First-principles data

Formula & System & Method & Remark & out-of-plane polar cation–anion displacement δ$_z$ in cation plane 1 [angstrom] & out-of-plane polar cation–anion displacement δ$_z$ in cation plane 2 [angstrom] & out-of-plane polar cation–anion displacement δ$_z$ in cation plane 3 [angstrom] & out-of-plane polar cation–anion displacement δ$_z$ in cation plane 4 [angstrom] & out-of-plane polar cation–anion displacement δ$_z$ in cation plane 5 [angstrom] & out-of-plane polar cation–anion displacement δ$_z$ in cation plane 6 [angstrom] \\
\hline
P4mm KNbO$_3$(001) ferroelectric capacitor with MoO$_2$-terminated SrMoO$_3$(001) top and bottom electrodes in short circuit & 17 cation planes thick, ending in KO, cubic perovskite SrMoO3 strained to fit the film, abrupt single-domain model, planes counted from the interface that the polarization points away from & r2SCAN+rVV10 & not checked against measurements & 0.10 & 0.14 & 0.09 & 0.14 & 0.09 & 0.14 \\